First-principles data

PET-OMat-S (machine-learned potential) gives zinc-blende SiGe (F-43m) (uniaxially strained by +0.75% along [110]) a mean κ_lat (T = 300 K) of 108.6 W/(m K) and an orientation-averaged phonon thermal conductivity at 300 K for isotopically pure material of 152.8 W/(m K).
PET-MAD-S 1.6+D3(BJ) (machine-learned potential) predicts that Al3NAs2 (I-4m2) has a mean κ_lat (T = 300 K) of 24.63 W/(m K), a phonon thermal conductivity perpendicular to the c-axis at 300 K of 26.44 W/(m K) and an orientation-averaged phonon thermal conductivity at 300 K for isotopically pure material of 24.64 W/(m K).
r²SCAN gives GaAl4As4Bi (I-4m2) a mean κ_lat (T = 300 K) of 22.26 W/(m K), a phonon thermal conductivity perpendicular to the c-axis at 300 K of 27.98 W/(m K) and an orientation-averaged phonon thermal conductivity at 300 K for isotopically pure material of 22.43 W/(m K).